DFT results

Crystal & Symmetry & Theory & Remark & Result \\
\hline
Cd4ZnTe5 & R3m & r2SCAN + spin-orbit coupling & The undoped crystal's own electrons and holes change the coefficient by 10 μV/K or more up to 10¹⁸ per cm³ at 900 K, and the second set's often at heavier doping and lower temperature too. Those values hang on the gap, and on giving electrons and holes the same relaxation time. r2SCAN usually makes a gap too narrow. HSE06 gives these bands a gap of 1.28 eV & undoped conductivity over relaxation time (c, 600 K) 0.00027 ×10¹⁸ per Ω m s; undoped conductivity over relaxation time (c, 900 K) 0.0097 ×10¹⁸ per Ω m s \\
BiAl2Se4 & P4/nnc, no. 126 & HSE06 + spin-orbit coupling & - & undoped conductivity over relaxation time (900 K) 2e-05 ×10¹⁸ per Ω m s \\
Na2PdC2 & P-3m1, no. 164 & HSE06 + spin-orbit coupling & - & undoped conductivity over relaxation time (a, 900 K) 0.0017 ×10¹⁸ per Ω m s; undoped conductivity over relaxation time (c, 900 K) 0.0031 ×10¹⁸ per Ω m s \\
CuInZrS3 & Cmcm, no. 63 & r2SCAN + spin-orbit coupling & The undoped crystal's own electrons and holes change the coefficient by 10 μV/K or more up to 10¹⁸ per cm³ at 600 K and up to 10¹⁹ at 900 K, and the second set's often at heavier doping and lower temperature too. Those values hang on the gap, and on giving electrons and holes the same relaxation time. r2SCAN usually makes a gap too narrow. HSE06 gives these bands a gap of 1.14 eV & undoped conductivity over relaxation time (300 K) 3.5e-06 ×10¹⁸ per Ω m s \\
AlSiP & R3m, no. 160 & r2SCAN + spin-orbit coupling & - & undoped conductivity over relaxation time (a, 600 K) 3.1e-05 ×10¹⁸ per Ω m s; undoped conductivity over relaxation time (c, 600 K) 6.3e-06 ×10¹⁸ per Ω m s \\
Sr3GaP3 & Cmce & HSE06 + spin-orbit coupling & - & undoped conductivity over relaxation time (a, 600 K) 4.7e-06 ×10¹⁸ per Ω m s; undoped conductivity over relaxation time (b, 600 K) 6.5e-06 ×10¹⁸ per Ω m s; undoped conductivity over relaxation time (c, 600 K) 8.9e-06 ×10¹⁸ per Ω m s \\
Ca3TeS2 & P-3m1 & r2SCAN + spin-orbit coupling & - & undoped conductivity over relaxation time (a, 600 K) 2e-05 ×10¹⁸ per Ω m s; undoped conductivity over relaxation time (c, 600 K) 1e-05 ×10¹⁸ per Ω m s \\
Cu2ZnGeSe2S2 & Fmm2, no. 42 & HSE06 + spin-orbit coupling & - & undoped conductivity over relaxation time (a, 600 K) 7.6e-05 ×10¹⁸ per Ω m s; undoped conductivity over relaxation time (a, 900 K) 0.0058 ×10¹⁸ per Ω m s; undoped conductivity over relaxation time (b, 600 K) 5.2e-05 ×10¹⁸ per Ω m s; undoped conductivity over relaxation time (b, 900 K) 0.0043 ×10¹⁸ per Ω m s; undoped conductivity over relaxation time (c, 600 K) 5.4e-05 ×10¹⁸ per Ω m s; undoped conductivity over relaxation time (c, 900 K) 0.0041 ×10¹⁸ per Ω m s \\
Bi2Ge3Se6 & R3m & r2SCAN + spin-orbit coupling & The undoped crystal's own electrons and holes change the coefficient by 10 μV/K or more up to 10²⁰ per cm³ at 300 K, up to 10²¹ at 600 K and up to 10²¹ at 900 K, and the second set's often at heavier doping and lower temperature too. Those values, of which some even have their sign reversed, hang on the overlap, and on giving electrons and holes the same relaxation time. r2SCAN can close a real gap. HSE06 gives these bands no gap & undoped conductivity over relaxation time (c, 300 K) 17 ×10¹⁸ per Ω m s; undoped conductivity over relaxation time (c, 600 K) 16 ×10¹⁸ per Ω m s; undoped conductivity over relaxation time (c, 900 K) 15 ×10¹⁸ per Ω m s \\
Cd4OS3 & Pmn21 & HSE06 + spin-orbit coupling & - & undoped conductivity over relaxation time (900 K) 0.00011 ×10¹⁸ per Ω m s \\
Y2CuInS4 & Cmcm, no. 63 & HSE06 + spin-orbit coupling & - & undoped conductivity over relaxation time (600 K) 9.3e-06 ×10¹⁸ per Ω m s \\
tsumoite (bismuth monotelluride) & - & r2SCAN + spin-orbit coupling & The undoped crystal's own electrons and holes change the coefficient by 10 μV/K or more up to 10²⁰ per cm³ at 300 K, up to 10²⁰ at 600 K and up to 10²⁰ at 900 K, and the second set's often at heavier doping and lower temperature too. Those values, of which some even have their sign reversed, hang on the overlap, and on giving electrons and holes the same relaxation time. r2SCAN can close a real gap. HSE06 gives these bands no gap & undoped conductivity over relaxation time (c, 300 K) 1.3 ×10¹⁸ per Ω m s; undoped conductivity over relaxation time (c, 600 K) 2.2 ×10¹⁸ per Ω m s; undoped conductivity over relaxation time (c, 900 K) 4.1 ×10¹⁸ per Ω m s \\
Sr2CaPN & P4/mmm, no. 123 & HSE06 + spin-orbit coupling & - & undoped conductivity over relaxation time (a, 600 K) 0.00013 ×10¹⁸ per Ω m s; undoped conductivity over relaxation time (a, 900 K) 0.0072 ×10¹⁸ per Ω m s; undoped conductivity over relaxation time (c, 600 K) 6.5e-05 ×10¹⁸ per Ω m s; undoped conductivity over relaxation time (c, 900 K) 0.0041 ×10¹⁸ per Ω m s \\
BiAsS3 & Pnma, no. 62 & HSE06 + spin-orbit coupling & - & undoped conductivity over relaxation time (600 K) 4.7e-05 ×10¹⁸ per Ω m s \\
TlCuHfSe3 & Cmcm, no. 63 & r2SCAN + spin-orbit coupling & The undoped crystal's own electrons and holes change the coefficient by 10 μV/K or more up to 10¹⁸ per cm³ at 600 K and up to 10¹⁹ at 900 K, and the second set's often at heavier doping and lower temperature too. Those values hang on the gap, and on giving electrons and holes the same relaxation time. r2SCAN usually makes a gap too narrow. HSE06 gives these bands a gap of 1.19 eV & undoped conductivity over relaxation time (300 K) 6e-06 ×10¹⁸ per Ω m s \\
rock-salt LaN & Fm-3m & HSE06 + spin-orbit coupling & - & undoped conductivity over relaxation time (300 K) 1.2e-05 ×10¹⁸ per Ω m s \\
ThCr2Si2-type BaCu2S2 & - & HSE06 + spin-orbit coupling & - & undoped conductivity over relaxation time (a, 900 K) 0.0024 ×10¹⁸ per Ω m s; undoped conductivity over relaxation time (c, 900 K) 0.00035 ×10¹⁸ per Ω m s \\
perovskite barium zirconium sulfide & Pnma, no. 62 & r2SCAN + spin-orbit coupling & The undoped crystal's own electrons and holes change the coefficient by 10 μV/K or more up to 10¹⁸ per cm³ at 900 K, and the second set's often at heavier doping and lower temperature too. Those values hang on the gap, and on giving electrons and holes the same relaxation time. r2SCAN usually makes a gap too narrow. HSE06 gives these bands a gap of 1.75 eV & undoped conductivity over relaxation time (a, 600 K) 3.2e-05 ×10¹⁸ per Ω m s; undoped conductivity over relaxation time (b, 600 K) 5e-05 ×10¹⁸ per Ω m s; undoped conductivity over relaxation time (c, 600 K) 2.9e-05 ×10¹⁸ per Ω m s \\
La3BiO3 & C2/m, no. 12 & r2SCAN + spin-orbit coupling & The undoped crystal's own electrons and holes change the coefficient by 10 μV/K or more up to 10¹⁸ per cm³ at 600 K and up to 10¹⁹ at 900 K, and the second set's often at heavier doping and lower temperature too. Those values hang on the gap, and on giving electrons and holes the same relaxation time. r2SCAN usually makes a gap too narrow & undoped conductivity over relaxation time (third, 300 K) 2.4e-06 ×10¹⁸ per Ω m s \\
Ru2TiGe & Fm-3m & HSE06 + spin-orbit coupling & - & undoped conductivity over relaxation time (600 K) 0.011 ×10¹⁸ per Ω m s; undoped conductivity over relaxation time (900 K) 0.23 ×10¹⁸ per Ω m s \\
Ge3As2Te6 & R-3m, no. 166 & r2SCAN + spin-orbit coupling & The undoped crystal's own electrons and holes change the coefficient by 10 μV/K or more up to 10¹⁸ per cm³ at 300 K, up to 10¹⁹ at 600 K and up to 10²⁰ at 900 K, and the second set's often at heavier doping and lower temperature too. Those values hang on the gap, and on giving electrons and holes the same relaxation time. r2SCAN usually makes a gap too narrow & undoped conductivity over relaxation time (300 K) 0.22 ×10¹⁸ per Ω m s; undoped conductivity over relaxation time (600 K) 2.7 ×10¹⁸ per Ω m s; undoped conductivity over relaxation time (900 K) 8.7 ×10¹⁸ per Ω m s \\
hexagonal GST-147 & - & HSE06 + spin-orbit coupling & - & undoped conductivity over relaxation time (900 K) 1.9 ×10¹⁸ per Ω m s \\
BaYAgS3 & Cmcm & r2SCAN + spin-orbit coupling & - & undoped conductivity over relaxation time (900 K) 2.4e-05 ×10¹⁸ per Ω m s \\
Sr2Zn2Sb2O & P6_3/mmc, no. 194 & HSE06 + spin-orbit coupling & - & undoped conductivity over relaxation time (c, 600 K) 0.00017 ×10¹⁸ per Ω m s \\
K5AuP2 & P63/mmc & r2SCAN + spin-orbit coupling & The undoped crystal's own electrons and holes change the coefficient by 10 μV/K or more up to 10¹⁸ per cm³ at 600 K and up to 10¹⁹ at 900 K, and the second set's often at heavier doping and lower temperature too. Those values, of which some even have their sign reversed, hang on the gap, and on giving electrons and holes the same relaxation time. r2SCAN usually makes a gap too narrow. HSE06 gives these bands a gap of 1.23 eV & undoped conductivity over relaxation time (a, 600 K) 0.0020 ×10¹⁸ per Ω m s; undoped conductivity over relaxation time (a, 900 K) 0.054 ×10¹⁸ per Ω m s; undoped conductivity over relaxation time (c, 600 K) 0.0032 ×10¹⁸ per Ω m s; undoped conductivity over relaxation time (c, 900 K) 0.094 ×10¹⁸ per Ω m s \\
Ba2CaBi2 & Cmc2_1, no. 36 & HSE06 + spin-orbit coupling & - & undoped conductivity over relaxation time (600 K) 0.00038 ×10¹⁸ per Ω m s; undoped conductivity over relaxation time (900 K) 0.015 ×10¹⁸ per Ω m s \\
ordered Mg0.2Cd0.8Se & R3m, no. 160 & r2SCAN + spin-orbit coupling & - & undoped conductivity over relaxation time (a, 600 K) 2.9e-05 ×10¹⁸ per Ω m s; undoped conductivity over relaxation time (c, 600 K) 2.3e-05 ×10¹⁸ per Ω m s \\
Cu2GaAlO4 & P-3m1 & r2SCAN + spin-orbit coupling & - & undoped conductivity over relaxation time (900 K) 0.00053 ×10¹⁸ per Ω m s \\
Bi2Sn5S8 & P-3m1 & HSE06 + spin-orbit coupling & - & undoped conductivity over relaxation time (c, 300 K) 2.0 ×10¹⁸ per Ω m s; undoped conductivity over relaxation time (c, 600 K) 2.0 ×10¹⁸ per Ω m s; undoped conductivity over relaxation time (c, 900 K) 1.9 ×10¹⁸ per Ω m s \\
lanthanum copper oxytelluride & P4/nmm, no. 129 & HSE06 + spin-orbit coupling & - & undoped conductivity over relaxation time (a, 900 K) 2.7e-05 ×10¹⁸ per Ω m s; undoped conductivity over relaxation time (c, 900 K) 1e-05 ×10¹⁸ per Ω m s \\
K5AuAs2 & P6_3/mmc, no. 194 & r2SCAN + spin-orbit coupling & The undoped crystal's own electrons and holes change the coefficient by 10 μV/K or more up to 10¹⁸ per cm³ at 600 K and up to 10¹⁹ at 900 K, and the second set's often at heavier doping and lower temperature too. Those values, of which some even have their sign reversed, hang on the gap, and on giving electrons and holes the same relaxation time. r2SCAN usually makes a gap too narrow. HSE06 gives these bands a gap of 1.00 eV & undoped conductivity over relaxation time (a, 600 K) 0.0077 ×10¹⁸ per Ω m s; undoped conductivity over relaxation time (a, 900 K) 0.14 ×10¹⁸ per Ω m s; undoped conductivity over relaxation time (c, 600 K) 0.013 ×10¹⁸ per Ω m s; undoped conductivity over relaxation time (c, 900 K) 0.23 ×10¹⁸ per Ω m s \\
silver copper sulfide & Pnma, no. 62 & r2SCAN + spin-orbit coupling & The undoped crystal's own electrons and holes change the coefficient by 10 μV/K or more up to 10¹⁸ per cm³ at 600 K and up to 10¹⁹ at 900 K, and the second set's often at heavier doping and lower temperature too. Those values, of which some even have their sign reversed, hang on the gap, and on giving electrons and holes the same relaxation time. r2SCAN usually makes a gap too narrow & undoped conductivity over relaxation time (c, 300 K) 5.8e-06 ×10¹⁸ per Ω m s \\